Relaxed structures from a DFT study of interstitial O at the coincidence interface of Si-terminated CoSi2(111) with N-terminated WC-type TaN(0001)

They can include metastable forms and reference structures, such as a clean host or a free molecule. Learned potentials proposed many of the starting structures, and made any amorphous part.

A slab (Co35N48OSi70Ta36), relaxed in r2SCAN with the first 45 atoms held:
190
Lattice="9.3964 3.255 0 -7.5171 6.51 0 0 0 36.38" pbc="T T F"
Ta 7.834 2.741 13.385
Ta 1.243 6.477 13.397
Ta -1.62 7.061 13.447
Ta -4.402 7.584 13.423
Ta 0.34 1.654 13.502
Ta 5.021 3.206 13.506
Ta 2.19 3.766 13.502
Ta -0.641 4.386 13.514
Ta -3.502 4.877 13.504
Ta 6.88 5.431 13.491
Ta 4.037 5.917 13.502
Ta 3.084 8.672 13.487
N -1.221 1.073 14.719
N 1.466 8.096 14.665
N -2.223 3.815 14.759
N 5.325 4.849 14.752
N -0.349 6.086 14.77
N -5.903 7.038 14.83
N 4.295 7.526 14.759
N -1.121 8.677 14.821
N 3.455 2.626 14.873
N 0.604 3.313 14.901
N 2.375 5.402 14.858
N -3.159 6.54 14.853
Si 0.085 7.573 15.648
Si -4.241 7.507 15.932
Si 1.646 4.193 16.083
Si -0.588 0.895 16.301
Si -2.207 4.074 16.448
Si 5.314 4.475 16.415
Si 3.679 7.435 16.369
Co -2.213 6.383 16.715
Co -6.064 6.495 16.767
Co 6.92 2.899 16.895
Co 3.489 3.047 16.857
Co 1.75 6.306 16.904
Co -0.223 3.015 17.001
Co 5.385 6.49 17.513
Si -0.274 5.268 17.642
Si -4.089 5.486 17.621
Si 1.522 8.485 17.634
Si -2.158 1.924 17.802
Si 5.203 1.877 17.822
Si 1.625 2.029 17.787
Si 3.479 5.184 17.825
O 5.311 4.889 5.141
N 5.308 4.882 6.362
N 1.544 0.543 6.52
N 6.245 2.194 6.495
N 3.436 2.738 6.506
N 0.592 3.251 6.525
N -2.235 3.786 6.514
N 8.098 4.339 6.504
N 2.516 5.407 6.505
N -0.332 5.965 6.514
N -3.15 6.523 6.516
N 4.385 7.573 6.51
N 1.562 8.124 6.505
Ta 7.815 2.707 7.546
Ta 3.117 1.087 7.581
Ta 0.287 1.625 7.588
Ta -2.482 2.182 7.629
Ta 4.986 3.208 7.62
Ta 2.172 3.792 7.57
Ta -0.651 4.331 7.593
Ta -3.464 4.882 7.573
Ta 4.023 5.99 7.626
Ta 1.243 6.499 7.569
Ta -1.587 7.055 7.575
Ta 3.116 8.668 7.581
N 1.545 0.54 9.145
N -1.263 1.097 9.149
N 5.308 4.878 9.098
N 2.489 5.421 9.148
N -0.334 5.958 9.138
N -3.155 6.496 9.147
N 1.547 8.136 9.133
N -1.278 8.67 9.137
N 3.43 2.701 9.15
N 0.612 3.255 9.159
N -2.204 3.794 9.159
N 4.359 7.588 9.154
Ta 7.814 2.715 10.535
Ta 1.234 6.504 10.542
Ta 0.299 1.631 10.572
Ta 4.996 3.253 10.565
Ta 2.179 3.791 10.569
Ta -0.645 4.337 10.578
Ta -3.468 4.872 10.574
Ta 6.871 5.426 10.575
Ta 4.058 5.956 10.575
Ta -1.588 7.044 10.551
Ta -4.405 7.586 10.556
Ta 3.112 8.675 10.56
N 1.54 0.534 12.003
N -1.256 1.106 11.989
N 6.248 2.166 11.975
N 3.441 2.708 12.004
N 0.614 3.267 12.024
N -2.214 3.806 12.027
N 5.311 4.867 12.024
N 2.492 5.402 11.994
N -0.342 5.971 11.98
N -3.158 6.494 11.992
N 4.349 7.581 12.018
N 1.549 8.131 11.952
Si -2.169 6.25 19.148
Si 3.427 3.009 19.248
Si 7.142 2.966 19.209
Si -6 6.287 19.151
Si 1.558 6.268 19.192
Si -0.305 3.004 19.265
Si 5.275 6.143 19.613
Co -4.085 5.128 19.861
Co 1.533 8.436 19.931
Co 1.572 1.891 20.03
Co 5.275 1.869 20.039
Co -0.325 5.184 19.955
Co 3.374 5.132 20.095
Co 7.21 5.124 20.056
Si -0.301 0.809 20.792
Si 5.299 4.006 20.85
Si -2.177 4.089 20.78
Si 1.504 4.057 20.814
Si -4.1 7.28 20.788
Si -0.33 7.333 20.776
Si 3.383 7.357 20.78
Si 1.546 1.888 22.335
Si 5.299 1.877 22.345
Si -4.093 5.141 22.256
Si -0.335 5.158 22.298
Si 1.54 8.41 22.285
Si 3.409 5.137 22.376
Si 7.179 5.137 22.359
Co -0.337 0.799 23.084
Co -2.22 4.069 23.063
Co 1.525 4.057 23.103
Co 5.294 4.051 23.12
Co -4.097 7.286 23.074
Co -0.324 7.319 23.072
Co 3.423 7.331 23.065
Si -0.351 2.972 23.845
Si 3.409 2.953 23.85
Si -5.981 6.228 23.843
Si -2.207 6.228 23.833
Si 1.546 6.235 23.842
Si 5.299 6.236 23.836
Si 7.183 2.968 23.851
Si -0.339 0.796 25.389
Si 5.3 4.047 25.411
Si -2.215 4.053 25.378
Si 1.54 4.05 25.4
Si -4.095 7.306 25.384
Si -0.333 7.307 25.382
Si 3.421 7.311 25.379
Co -0.34 2.964 26.145
Co -5.975 6.223 26.143
Co -2.212 6.222 26.135
Co 1.545 6.223 26.142
Co 5.301 6.223 26.141
Co 3.417 2.961 26.15
Co 7.183 2.961 26.151
Si 1.54 1.878 26.936
Si 5.302 1.877 26.932
Si -4.092 5.136 26.918
Si -0.335 5.134 26.926
Si 3.422 5.133 26.928
Si 7.181 5.133 26.927
Si 1.547 8.388 26.932
Si -0.338 2.964 28.447
Si 3.42 2.963 28.45
Si -5.976 6.221 28.447
Si -2.215 6.22 28.441
Si 1.544 6.219 28.445
Si 5.3 6.22 28.447
Si 7.181 2.963 28.451
Co 1.54 1.877 29.222
Co 5.302 1.875 29.219
Co -4.094 5.134 29.204
Co -0.336 5.134 29.213
Co 3.424 5.132 29.215
Co 7.179 5.133 29.213
Co 1.544 8.386 29.218
Si -0.339 0.792 29.874
Si -2.215 4.049 29.863
Si 1.543 4.048 29.871
Si 5.301 4.045 29.87
Si -4.095 7.302 29.87
Si -0.336 7.302 29.872
Si 3.424 7.303 29.866
